Computed values

Q: What does HSE06 hybrid DFT give for tetragonal titanium platinum indium antimonide (Ti2Pt2InSb) (I-42d) ((001) plane strained biaxially by +2.4%)?
A: The calculated smallest direct gap is 1.149 eV, the elastic strain energy is 14.23 meV atom⁻¹ and the average in-plane stress (tensile positive) is 4.939 GPa.